hybrid DFT (HSE06) gives fluorine interstitial (F_i) in low-density amorphous InGaZnO$_4$, density 5.24 g/cc (mean over 3 sites with 2 Zn around the defect's anion, Fermi level at the conduction band minimum, against ½F2) (remark: a learned potential made the glass; not checked against measurements) an E$_f$ (q = -1) of -3.46 eV.

transition-state theory on rev-vdW-DF2//r2SCAN+rVV10 predicts that tetrakis(dimethylamido)molybdenum adsorbed on a full inhibitor layer of (dimethylamino)trimethylsilane (bound by SiMe3(NMe2) + H* → SiC3H9* + C2H7N; 2.8 per nm²), less one molecule per cell, on amorphous SiO2 with 4.1 OH per nm² (1.45 nm² cell, gas at 10 Pa) (remark: not checked against measurements; one patch of a glass that a learned potential made; the slab has a lower form; with estimated vibrations) has a log10 of the equilibrium fractional coverage by the intact molecule at 250 °C, ignoring reactions of -10.3.